compound; space group; method; shear modulus [GPa]; modulus of elasticity [GPa]
NiFe₃Y₆; #166; r²SCAN; 24; 61
Mn₃YO₅; #194; r²SCAN; 46; 125